tetragonal Sc₂ZrGa₂ [No. 127] by HSE => density of states within about 0.2 eV of the Fermi level 0.927 states/eV per atom
hexagonal SnAs [No. 194], (101̄0) surface plane, 10.3 Å slab by PBEsol+D3(BJ) (remark: doubtful) => density of states within about 0.2 eV of the Fermi level 0.453 states/eV per atom
WMo2Cr [P4/mmm] by HSE (remark: doubtful) => density of states within about 0.2 eV of the Fermi level 0.366 states/eV per atom, mean Fermi velocity 4.730 10⁵ m/s
hexagonal MoRuGe [No. 187], (112̄0) surface plane, 10.5 Å slab by GGA-PBEsol => density of states within about 0.2 eV of the Fermi level 0.757 states/eV per atom
hexagonal Cu₃Ge [No. 194], (101̄0) surface plane, 13.6 Å slab by r²SCAN => density of states within about 0.2 eV of the Fermi level 0.328 states/eV per atom
cubic TaH₂ [No. 225], (111) surface plane, 20.8 Å slab by HSE => density of states within about 0.2 eV of the Fermi level 0.252 states/eV per atom
ScNbGe, (001) film, film thickness ~7 Å, plane indexed on the ordered lattice, Sb replacing the outermost Sc atoms by GGA-PBEsol (remark: doubtful) => density of states within about 0.2 eV of the Fermi level 0.473 states/eV per atom
tetragonal Ni₂CuAl₃ [No. 123], (110) surface plane, 8.2 Å slab by HSE03 (remark: doubtful) => density of states within about 0.2 eV of the Fermi level 0.306 states/eV per atom
trigonal Hf₃S₂SeTe₃ [No. 157] by optB88-vdW => density of states within about 0.2 eV of the Fermi level 0.137 states/eV per atom, shear modulus (Hill average) 20.86 GPa, Young's modulus (Hill average) 51.74 GPa, elastic constant C11 102.8 GPa, elastic constant C12 21.96 GPa, elastic constant C13 12.33 GPa
tetragonal CuInSn₂ [No. 123], (110) surface plane, 6.8 Å slab by AM05 => density of states within about 0.2 eV of the Fermi level 0.309 states/eV per atom
trigonal Li₂RuBr₆ [No. 162] by r2SCAN+D3(BJ) (remark: doubtful: the run may have ended in a false, metastable or unconverged electronic or spin state) => density of states within about 0.2 eV of the Fermi level 0.478 states/eV per atom
Cr₃Co, (001) film, parent-cubic {110} orientation, with a thickness of about 8 Å by DFT-LDA (remark: doubtful) => density of states within about 0.2 eV of the Fermi level 1.308 states/eV per atom, spin polarisation near the Fermi level 28.48 %, largest spin moment on one atom 1.215 μB